According to r2SCAN meta-GGA, tetragonal Nb4NiSi (P4/nbm) (no spin) has an energy of formation of -0.4 eV per atom. According to r2SCAN meta-GGA, cubic WOsSn (F-43m) has an energy of formation of 0.2 eV per atom. According to r2SCAN meta-GGA, cubic MnFeCoPt (F-43m) has an energy of formation of -0.3 eV per atom. At the r2SCAN meta-GGA level, orthorhombic NaAlGeO4 (Pnma) (no spin) shows an energy of formation of -2.4 eV per atom. At the r2SCAN+U level, FeO (C2/c) shows an energy of formation of -1.4 eV per atom. Experiment gives FeO (NaCl type, Fm-3m) a formation enthalpy of -266 kJ/mol. At the r2SCAN meta-GGA level, tetragonal KMn2Be2As3 (P4mm) shows an energy of formation of -0.4 eV per atom. According to r2SCAN+rVV10, tetragonal Mg2PCl (I-42d) has an energy of formation of -1.1 eV per atom. According to r2SCAN+rVV10, triclinic AcICl3 (P-1) has an energy of formation of -2.3 eV per atom. At the r2SCAN+rVV10 level, hexagonal H3SiAsO6 (P63) shows an energy of formation of -1.6 eV per atom. According to DFT (PBE), orthorhombic HoRuGe (Pnma) has an energy of formation of -0.7 eV per atom. At the r2SCAN+D4 level, monoclinic Si2OF6 (C2/m) shows an energy of formation of -3.3 eV per atom. At the r2SCAN+U level, tetragonal MnPdF4 (I41md) shows an energy of formation of -2.2 eV per atom. At the r2SCAN+rVV10 level, monoclinic ordered In0.5Ga0.5Se (Pm) shows an energy of formation of -0.7 eV per atom. According to r2SCAN+rVV10, monoclinic NbVO3(OH) (Cc) has an energy of formation of -2.4 eV per atom. According to r2SCAN+rVV10, tetragonal Cs3Zn8Sb4As4 (P4/mmm) has an energy of formation of -0.3 eV per atom. At the r2SCAN meta-GGA level, orthorhombic RbFeTi2O6 (Cmcm) shows an energy of formation of -2.7 eV per atom. According to r2SCAN+U, LiTiCl3 (P6322) has an energy of formation of -1.9 eV per atom. At the HSE06 hybrid DFT level, monoclinic LiAuS2 (C2/m) shows an energy of formation of -0.5 eV per atom. At the r2SCAN+rVV10 level, monoclinic Mn2(OH)3I (P21/m) shows an energy of formation of -1.4 eV per atom. According to r2SCAN+rVV10, LiTaAs2 (I-42d) has an energy of formation of -0.2 eV per atom. At the r2SCAN+U level, cubic Ba3AcFe4O12 (Im-3m) shows an energy of formation of -2.4 eV per atom. According to r2SCAN+rVV10, monoclinic Tl3SbTeSe2 (Cm) has an energy of formation of -0.3 eV per atom. At the r2SCAN meta-GGA level, rhombohedral NaReO3 (R-3c) shows an energy of formation of -1.9 eV per atom. According to r2SCAN meta-GGA, triclinic CaU2TeO10 (P1) has an energy of formation of -2.7 eV per atom. At the DFT (PBEsol) level, orthorhombic LiAgNi2F6 (Immm) shows an energy of formation of -1.7 eV per atom. According to r2SCAN+rVV10, orthorhombic Nb4SiTe4 (Pbam) has an energy of formation of -0.7 eV per atom. At the r2SCAN+U level, tetragonal VOF2 (P4/nmm) shows an energy of formation of -2.8 eV per atom. According to r2SCAN+U, Cr2Nb4O13 (Cm) has an energy of formation of -2.8 eV per atom. According to r2SCAN+rVV10, antifluorite K2Te has an energy of formation of -1.2 eV per atom. According to r2SCAN meta-GGA, trigonal NaBaCu (P-3m1) has an energy of formation of 0.0 eV per atom. According to DFT (PBE), triclinic AgMnF6 (P-1) has an energy of formation of -1.9 eV per atom. According to r2SCAN+rVV10, tetragonal Cs4Tc2TeCl10 (I4/mmm) has an energy of formation of -1.6 eV per atom.